Crystal & Symmetry & Functional & Result \\
\hline
LiNiSn & No. 194 & r²SCAN & formation energy -0.3 eV/atom \\
Hf$_{6}$Rh$_{16}$Si$_{7}$ & No. 225 & r²SCAN & magnetic moment 0.0 μB/atom \\
CaCN$_{2}$ & No. 166 & r²SCAN & shear modulus 19 GPa; Young's modulus 53 GPa \\
Ti$_{8}$Ni$_{9}$Ge$_{2}$ & No. 187 & r²SCAN & density 7.04 g/cm³; energy above competing phases 68 meV/atom; cohesive energy 5.04 eV/atom; states at Fermi level 0.81 per eV per atom \\